According to DFT (r2SCAN), diffusion of interstitial Al in zinc-blende boron nitride (q = +3) (remark: this method missed its lab check) has a 3D migration barrier of 2.57 eV. According to DFT (r2SCAN), diffusion of interstitial Ge in diamond-cubic silicon (q = +2) (remark: In r2SCAN, at the highest saddle, a mostly empty level lies below the host's valence edge, so the defect may not quite hold this charge there) has a 3D migration barrier of 1.44 eV. According to DFT (r2SCAN), In migration by the interstitial mechanism in ZnS [F-43m] (zinc-blende, charge +3) (remark: In r2SCAN a form with the displaced host atom further from the guest, or the host further rearranged, lies up to 0.3 eV below the lowest compact form) has a 3D migration barrier of 1.56 eV. At the RPA+ on HSE06's orbitals level, diffusion of interstitial Li in zinc-blende indium phosphide (q = +1) shows a 3D migration barrier of 0.62 eV. At the r2SCAN on a learned potential's paths level, Ge migration by the vacancy mechanism in C54 TiGe2 [Fddd] (path: the easiest) shows a diffusion barrier of 0.22 eV. At the hybrid DFT (HSE06) level, N migration by the vacancy mechanism in ZnO (wurtzite, on O's site, paired with a vacancy of O, charge +1) (remark: this method missed its lab check) shows a hopping barrier within the (0 0 1) plane of 1.59 eV. According to CCSD(T) embedded in RPA+, diffusion of interstitial Sn in β-silicon nitride (q = +2) (remark: this method missed its lab check) has a migration barrier along [0 0 1] of 0.09 eV. At the RPA+ on r2SCAN's orbitals level, diffusion of interstitial F in 4H-silicon carbide (q = +1) (remark: r2SCAN's gap at that k-point is only 0.31 eV in one structure, and the RPA is unsure at small gaps; this method missed its lab check) shows a hopping barrier within the (0 0 1) plane of 1.74 eV.